First-principles data

r2SCAN+rVV10 run on HgPb6Cl12 [R-3] finished: average net Bader charge per Pb atom = 1.35 e, average net Bader charge per Hg atom = 0.02 e, average net Bader charge per Cl atom = -0.67 e